Computed values

Calculations on the (001) surface of Ba5Bi2O2 [C2/m] (15.5 Å film) with LDA yield an electron affinity of 1.04 eV.
With HSE06, we obtain for a (110)-oriented film of BiSn$_{2}$Sr$_{2}$ (film thickness ~9 Å, plane indexed on the ordered lattice, Cd replacing the outermost Sn atoms) a work function of 2.63 eV.
Calculations on Hf$_{2}$NiTi [P4/mmm] with TM yield a calculated band gap of 0.00 eV.
Calculations on MgPt$_{6}$Sc [P4/mmm] with MS1 yield a density of states within about 0.4 eV of the Fermi level of 0.656 states/eV per atom.